Simulation summary

Task: estimate the r²SCAN+rVV10 result for NaPd2AlO6 (space group C2/m).
Answer: density 4.81 g/cm³ and cohesive energy 4.56 eV/atom

Task: estimate the r²SCAN+rVV10 result for lithium metaborate (space group C2/c, #15).
Answer: bulk modulus 74 GPa

Q: What does r²SCAN+rVV10 give for LiAuCl2 (space group P42/mcm)?
A: The density is 4.56 g/cm³, the energy above competing phases is 133 meV/atom and the cohesive energy is 3.11 eV/atom.

Q: What does r²SCAN+rVV10 give for CsMnFeTe<sub>3</sub> (space group C222<sub>1</sub>, #20)?
A: The density is 5.33 g/cm³, the energy above competing phases is 70 meV/atom and the cohesive energy is 3.38 eV/atom.

Q: What does hybrid DFT (HSE06) give for AuScF4 (space group Imma)?
A: The calculated least direct gap is 2.58 eV.

Q: What does DFT (r2SCAN) give for lutetia (space group R-3, #148)?
A: The density is 9.47 g/cm³ and the cohesive energy is 7.27 eV/atom.
In experiments on Lu2O3 (phase not stated), the density is 9.42 g/cm³ (cubic).

Task: estimate the r²SCAN+U result for Ba<sub>4</sub>CrOsTc<sub>2</sub>O<sub>12</sub> (space group P4/mmm, #123).
Answer: formation energy -2.46 eV/atom

Task: estimate the DFT (r2SCAN) result for skutterudite cobalt triarsenide.
Answer: formation energy -0.28 eV/atom

Task: estimate the hybrid DFT (HSE06) result for LiB2O3 (space group P-1).
Answer: calculated band gap 3.87 eV

Q: What does DD-r²SCANH with spin-orbit coupling give for CsRaF3 (space group R3c)?
A: The excess of the least direct gap over the band gap by DD-r2SCANH is 0.00 eV.

Task: estimate the PBEsol+DMFT at 600 K with a fixed double counting result for Sc<sub>3</sub>VH<sub>11</sub> (space group P4/mmm, #123) (double counting: fixed, kelvin: 600).
Answer: magnetic ions' share of the states at the poorer edge of the gap by DMFT, taken as 0 if there is no gap or a wide band sets it 0.0 %

Task: estimate the r²SCAN+rVV10 result for CsV2NSe2 (space group P4/mmm).
Answer: net magnetic moment 0.00 μB/atom

Q: What does r²SCAN+U give for Fe<sub>5</sub>SiO<sub>8</sub> (space group R3m, #160)?
A: The largest atomic moment is 3.87 μB, the magnetisation is 0.96 T and the lead of parallel spins over the best other order is -129 meV per magnetic atom.

Task: estimate the DFT (r2SCAN) result for K<sub>2</sub>Ga<sub>4</sub>O<sub>7</sub> (space group P-31m, #162).
Answer: density 5.04 g/cm³ and cohesive energy 4.60 eV/atom

Q: What does DFT-PBE give for MgNi<sub>11</sub>H<sub>6</sub> (space group P-3m1, #164)?
A: The density is 7.61 g/cm³, the energy above competing phases is 13 meV/atom, the cohesive energy is 3.80 eV/atom and the states at Fermi level is 0.84 per eV per atom.

Task: estimate the DFT-PBE result for Ba2LaSbO6 (space group C2/m).
Answer: formation energy -2.59 eV/atom